Calculations on the band of the Si-O stretch of OH bonded to Si (mixed with the bend of OH bonded to Si; motion of the slab's own bonds; the higher in wavenumber of 2 such; 4 modes per cell) on α-cristobalite SiO2(101) surface with 4.9 single silanol groups per nm² (cell area 1.6 nm²) with HSE06-D3(BJ) (remark: not checked against measurements) yield an out-of-plane IR intensity per cell of 240 km/mol.
With rev-vdW-DF2, we obtain for the band of the bend of SiH bonded to three Si (2 modes per cell) at the reacting site after the step N-H* + Hf(NEtMe)4 → N-Hf(NEtMe)3* + HNEtMe on Si(100)-(2×1), with one NH2 and one H on each dimer, and every NH2 on the same side of the row (1.2 nm² cell) (remark: not checked against measurements; the product may have lower forms) an out-of-plane IR intensity per cell of 0.8 km/mol.